[PBEsol on HSE06 geometries] corundum (Al₂O₃), carbon at the oxygen position adjacent to carbon at the oxygen position, charge -1, spin 1/2, about C1 symmetry, nucleus: Al with 5 O at 1.87 to 2.05 Å and 1 C at 1.92 Å, 2.76 Å from the atom with the most spin: quadrupole coupling eQVzz/h of ²⁷Al = -9.19 MHz, net spin on the atom (in its Voronoi cell) = 0.050 electrons
[harmonic transition-state theory on RPBE//rev-vdW-DF2] reaction AlCpI2* → AlCpI* + I* on Al/Cu-terminated θ-CuAl2(101): log10 of the forward rate constant in s⁻¹ (200 °C) = 12.7, log10 of the forward rate constant in s⁻¹ (300 °C) = 12.7, log10 of the forward rate constant in s⁻¹ (400 °C) = 12.7, log10 of the reaction probability per collision from the gas (300 °C) = -0.2
[HSE06] tetragonal PbTiO₃ (P4mm), rhodium at the titanium position (remark: a lower state may be missing): zero phonon line (hole capture at charge -2) = 2.26 eV, relaxation energy (hole capture at charge -2) = 1.54 eV, mean phonon energy (hole capture at charge -2) = 49 meV, lower bound on the Huang Rhys factor (hole capture at charge -2) = 31.1, classical barrier to nonradiative capture (hole capture at charge -2) = 0.08 eV
[RPBE//rev-vdW-DF2] the reaction 1/2 [RhCl(PF3)2]2(g) + 1/2 H2O(g) → Rh(s) + 2 PF3(g) + 1/4 O2(g) + HCl(g) (remark: this method missed its lab check, putting depositions too far uphill): reaction free energy with each gas at 1 bar (300 °C) = -0.17 eV
[TASK on r2SCAN geometries] InGaZnO4 (R3m) with Sc on 11.1% of the Ga sites (1.4×10²¹ cm⁻³), crystal with Ga and Zn in separate layers, periodic array of neutral dopants, at the undoped r2SCAN lattice, no spin-orbit coupling (remark: not checked against measurements): band velocity relative to the undoped band's (corrected for the array's band folding, conduction band, at the level that one electron per dopant would reach) = 0.99, spectral weight kept by the unfolded band (conduction band, at the level that one electron per dopant would reach) = 96 %, share of the band on Sc (conduction band, at the level that one electron per dopant would reach) = 0.8 %, share of the band on the replaced atom before doping (conduction band, at the level that one electron per dopant would reach) = 2.1 %
[r²SCAN] Si vacancy plus 3 H atoms near the interface of Si₄O₅N₂ on an Si(001) substrate, depth in Si = 3.4 Å, relative to interface 1 (remark: one site in one model; a nearby site is lower; a lower state of another sort isn't counted; a broken-symmetry spin state; not checked against measurements): binding energy (positive if bound) relative to 3 separate atoms of interstitial H 5.5 Å into the Si (Fermi level at the VBM of Si) = 5.31 eV, binding energy (positive if bound) relative to 3 separate atoms of interstitial H 5.5 Å into the Si (Fermi level at mid-gap of Si) = 6.44 eV
[HSE06 ΔSCF on r2SCAN geometries] wurtzite AlN (P6₃mc), scandium at the aluminum position adjacent to a hydrogen interstitial, charge -1, atom: Sc with 1 H at 1.83 Å and 4 N at 2.07 to 2.12 Å, part of the defect (remark: such values missed their lab check, which had only other elements): core-level Sc 2p binding-energy shift (relative to Sc on Al's site at charge 0) = -0.93 eV
[LDA] Y-doped wurtzite AlN with Y on 25% of cation sites, filling adjacent (0001) planes one after another, σ = 0, Al₃₆Y₁₂N₄₈ cell, lowest unconstrained +P → −P path found for 48 f.u. (remark: not checked against measurements): switching barrier = 37.0 meV per formula unit
[ωB97M-V//ωB97X-D3(BJ)] gas-phase dissociation AsH(OiPr)2⁺ → As(OiPr)2⁺ + H (remark: not checked against measurements): dissociation energy at 0 K = 0.88 eV
[rev-vdW-DF2] hydroxylated wurtzite ZnO(0001) surface at a bridging OH coverage of 5.6 nm⁻², band of the Hf-O stretch of O bonded to Hf and Zn (one mode per cell) at the reacting site after the step O-H* + HfCl4 → O-HfCl3* + HCl, cell area 1.1 nm² (remark: the slab has an unscreened polarization field; the product may have lower forms): mean length of the stretching bonds = 1.865 Å
[RPBE//r2SCAN+rVV10] α-quartz SiO2(10-10) with 7.6 vicinal silanols per nm², after replacing 5.3 OH per nm² by F, reaction OH(surface) + HF(g) → F(surface) + H2O(g), 1.31 nm² cell (remark: not checked against measurements): mean reaction energy (from zero up to this coverage) = -0.27 eV, mean reaction energy (from 2.3 per nm² up to this coverage) = -0.28 eV
[r²SCAN] amorphous Ga-Zn oxide (Ga:Zn = 2:1), Ga atom (bonded to 4 O; 3.96 Å from the defect) at interstitial H (charge -1; as H on metal; nearest metals Ga at 1.6 Å, Zn at 1.9 Å, Ga at 3.0 Å, Ga at 3.3 Å and Ga at 3.6 Å) (remark: not checked against measurements; a learned potential made the glass; usually not the lowest form at this charge; includes a lasting rearrangement of the glass; without the cell's charged background, about 0.2 eV higher per unit of positive charge; with the core hole its sign may differ): initial-state Ga 1s binding-energy shift (relative to its element's mean in the defect-free film) = 0.13 eV, initial-state Ga 1s binding-energy shift (relative to the same atom without the defect) = -0.07 eV
[PBEsol] periodic (110) heterostructure of alternating BaTiO₃ and CaTiO₃ perovskite layers, alternating layers 1 and 1 cation planes thick, mechanically free (remark: not checked against measurements; functionals give different forms of the perovskite cell): energy relative to 0.5 perovskite BaTiO3 + 0.5 perovskite CaTiO3 = 156.1 meV per formula unit
[r2SCAN-D4//PBE0-D3(BJ)] the gas-phase reaction cyclo[CH2CH2CHCHCHCHCHCH] → cyclo[CCHCH2CHCHCHCHCH] + H2 (remark: not checked against measurements; a species has a lower, rearranged form): reaction enthalpy at 298 K = 107.7 kJ/mol
[CCSD(T)//ωB97X-D3(BJ)] gas-phase dissociation MoCpCl(CO) → MoCl(CO) + Cp (remark: not checked against measurements; some of this molecule's thresholds have a large triples correction): bond dissociation energy at 0 K = 3.97 eV
[LAK on r2SCAN geometries] a-GaZnO (Ga:Zn = 1:2), O atom (bonded to 1 Ga and 3 Zn; 3.51 Å from the defect) at interstitial H (charge +1; as a hydroxyl; nearest metals Ga at 2.4 Å, Zn at 2.4 Å, Zn at 2.5 Å, Zn at 2.9 Å and Zn at 3.0 Å) (remark: such values missed their lab check; a learned potential made the glass; includes a lasting rearrangement of the glass): quadrupole coupling C_Q of ¹⁷O = 2.12 MHz
[r2SCAN+rVV10 with HSE06 band edges] As₂Se₃ (C2/m), lithium at the arsenic position, Wyckoff 4i, first shell of 6 Se, mean neighbour distance 2.68 Å, at the chemical-potential limit most favourable to the defect (Li: -2.25 eV, As: -0.31 eV, zero = pure element) (remark: not checked against measurements): formation energy with Fermi level at valence band top (charge 0) = 1.20 eV, formation energy with Fermi level at valence band top (charge -2) = 1.23 eV, formation energy with Fermi level in mid gap = 0.17 eV
[r2SCAN+rVV10] GaN(10-10), with one NH2 on each top Ga and one H on each top N, etch step *Ga + *NH2 + HCl(g) → *Ga-Cl + NH3(g) (HCl turning NH2 into NH3), 0.99 nm² cell: zero-point correction to the reaction energy (from the separated reactants to the separated products) = 0.07 eV
[r2SCAN+rVV10] dimerized Si(100) slab (2×1 reconstruction, one terminal H per dimer atom), band of the bend of CH bonded to two C (mixed with the C-O stretch of O bonded to C and Ir; the higher in wavenumber of 2 such; 2 modes per cell) at the reacting site after the step Si-H* + Ir(acac)3 → Si-Ir(acac)2* + Hacac, cell area 1.2 nm² (remark: the product may have lower forms): share of the named motion in the band = 60 %
[PBEsol] amorphous InGaZnO₄ with a surface OH density of 6.9 nm⁻², band of the Zn-O stretch of O bonded to two Ga and two Zn (mixed with the Zn-C stretch of CH2 bonded to C and Zn; one mode per cell) at the reacting site after the step O-H* + ZnEt2 → O-ZnEt* + C2H6, cell area 1.2 nm² (remark: not checked against measurements; one small patch, and a learned potential made the glass; the product may have lower forms): infrared intensity (per cell, field normal to the surface) = 2.1 km/mol
[RPBE ΔSCF on r2SCAN+rVV10 geometries] TiSi₂(001) (Strukturbericht C54, clean surface), O atom (bonded to 2 Si and Ti of the surface) of reacted Mo(CO)6 (split into C6MoO5 (on Si and Ti) and O (on Si and Ti)), surface concentration Γ = 0.64 nm⁻² (remark: its lab check passed, but had no case like this; the thin slab distorts; the surface is metastable, as it has a lower form; other products may be lower): core-level O 1s binding energy (from the Fermi level, calibrated to one measured line) = 531.36 eV
[LAK on r2SCAN geometries] rutile GeO2 (P42/mnm) with Nb on 6.25% of the Ge sites (2.2×10²¹ cm⁻³), periodic array of neutral dopants, at the undoped r2SCAN lattice, no spin-orbit coupling (remark: not checked against measurements): dopant scattering potential for electrons (rms matrix element times cell volume, between states 0.90 Å⁻¹ apart and 1.89 eV from the band edge) = 48 eV Å³
[LAK + defect scattering theory] CuAl (C2/m), interstitial N next to a vacancy of Al, vacancy on the 4i Al site whose nearest neighbor is Cu at 2.50 Å, cell with β = 125° (remark: not checked against measurements; only metastable, as the same atoms are lower as a pair): residual resistivity in the dilute limit (averaged over directions) = 30.2 μΩ cm per at.%
[HSE06 on r2SCAN geometries] an extra Ga atom in amorphous Ta2O5, charge +3, Fermi level at mid-gap, mean over cells' lowest sites (remark: not checked against measurements; a learned potential made the glass): solution energy (against a free Ga atom) = -5.67 eV